First-principles data

According to PET-OMat-S (machine-learned potential), Pb1 S2 Se2 Sn3 (No. 65) (remark: doubtful: the cell and its end members may not have kept one structure) has an E_mix (ref. PbSn3Se4 and PbSn3S4, both Cmmm) of 17.55 meV per atom.